Computed values

crystal	symmetry	functional	resistivity times mean free path along worst axis [×10⁻¹⁶ Ω m²]
monoclinic CrCu2Pd2	C2/m, monoclinic	DFT-r2SCAN	24.7